Simulation summary

germanium-I, bismuth–vacancy pair (E center) (Bi_Ge–V_Ge), at the measured lattice, charge -2, spin 1/2, about Cs symmetry, nucleus: Bi with 4 Ge at 2.73 to 3.20 Å, part of the defect, 3.29 Å from the atom with the most spin
functional: r²SCAN on HSE06 geometries
remark: probably depends on the cell's size; sensitive to the k-mesh; the isotropic part lacks core polarization
isotropic ²⁰⁹Bi hyperfine coupling a: 87.5 MHz
anisotropic ²⁰⁹Bi hyperfine constant b (A∥ = a + 2b): 5.28 MHz